With r²SCAN-D4//ωB97X-D3(BJ), we obtain for the C2H4⁺ + ZnCl2 + 2e⁻ fragmentation channel of gas-phase ZnCl2(C2H4) under electron impact (remark: not checked against measurements) a thermochemical threshold energy at 0 K of 10.54 eV.
Calculations on the gas-phase reaction Cd(NMe2) → Cd + NMe2 with a collision-limit estimate on CCSD(T)//PBE0-D3(BJ) (remark: not checked against measurements; a large T1 diagnostic; at the collision or kT/h limit) yield a log10 of an upper bound on the high-pressure rate constant in s⁻¹ (200 °C) of 13.0 and a log10 of an upper bound on the high-pressure rate constant in s⁻¹ (300 °C) of 13.1.
With transition-state theory on r²SCAN+rVV10, we obtain for the etch step (*N)SiF3 + HCl(g) → *NH + SiClF3(g) (HCl breaking the last Si-N back bond; once the site has reacted with 2 HF) on OH/NH-terminated β-Si3N4(0001) (6.0 OH/nm², 6.0 NH/nm²) (1.50 nm² cell) (remark: this method missed its lab check on barriers; the reference surface relaxed to a lower form; the surface is metastable, as it has a lower form) a log10 of the rate of crossing the barrier in s⁻¹ (from the gas at 1 Torr, per free site, 25 °C) of -7.1, a log10 of the rate of crossing the barrier in s⁻¹ (from the gas at 1 Torr, per free site, 250 °C) of -3.2, a log10 of the rate of crossing the barrier in s⁻¹ (from the gas at 1 Torr, per free site, 600 °C) of -0.9, a log10 of the rate constant of crossing the barrier in s⁻¹ (from the adsorbed state, 25 °C) of -4.2, a log10 of the rate constant of crossing the barrier in s⁻¹ (from the adsorbed state, 250 °C) of 2.8 and a log10 of the rate constant of crossing the barrier in s⁻¹ (from the adsorbed state, 600 °C) of 6.6.
With r²SCAN-D4//ωB97X-D3(BJ), we obtain for the gas-phase oxidative addition Pt(CH3)2(cod) + NH3 → PtH(CH3)2(NH2)(cod) (cod: 1,5-cyclooctadiene) (remark: the same calculation in ωB97M-V missed its lab check on transition metals' reaction enthalpies; the path may end in a higher isomer of the product) a reaction enthalpy at 298 K of 117.3 kJ/mol.